DFT results

| crystal | symmetry | case | functional | room-temperature width of the emission band [eV] | defect's Huang-Rhys factor |
|---|---|---|---|---|---|
| Li2HfI6 | R-3 | Te on I's site | r2SCAN+rVV10 | 0.45 | 37.0 |
| PbThI6 | P-31c, #163 | thallium-for-lead substitution | r2SCAN+rVV10 | 0.35 | 27.5 |
| LaScS3 | Pnma | P on S's site | r2SCAN+rVV10 | 0.57 | 59.1 |
| Ba3Se2F2 | R-3m, #166 | potassium-for-barium substitution | r2SCAN+rVV10 | 0.35 | 21.2 |
| Li2HfBr6 | R-3, #148 | selenium-for-bromine substitution | r2SCAN+rVV10 | 0.54 | 39.0 |